Computed values

With r²SCAN+rVV10, we obtain for the reaction Ge-Se + H2 → Ge-H + H-Se of one molecule with one Ge-Se bond in GeSe2 with an amorphous structure (initial state with the molecule next to one representative site: d(Ge–Se) = 2.36 Å, ∠Ge–Se–Ge = 102°, attacked Ge neighbors 4 Se, leaving Se neighbors 2 Ge) (remark: a learned potential made the glass) a Ge–Se distance (attacked atom to leaving atom) of 2.37 Å, a distance between the attacked Ge and the attacking H of the molecule of 3.17 Å, a distance between the attacking H of the molecule and the transferred H of 0.75 Å and a Se(leaving)–H(transferred) distance of 2.89 Å.